DFT results

Formula & Functional & Remark & Result \\
\hline
orthorhombic MgSiN$_2$ & r²SCAN & - & volume 10.6 Å³/atom \\
Fm-3m LiI(100) on R3m InGaZnO4(11-20), fit 2 & r²SCAN+rVV10 with HSE06 band edges & - & valence offset (film less substrate) 0.977 eV; conduction offset (film less substrate) 2.95 eV \\
AlGaN$_2$(100) [Pmc2$_1$] [wurtzite (11-20)] with a MoO$_2$(100) [P4$_2$/mnm] overlayer, lattice match 2 & r²SCAN+rVV10 & this method failed a lab check: work of separation & work of separation 2.05 J/m² \\
Os(0001) on CuAlO2(01−12) (delafossite structure) & r²SCAN+rVV10 with HSE06 band edges & - & electron barrier 1.98 eV \\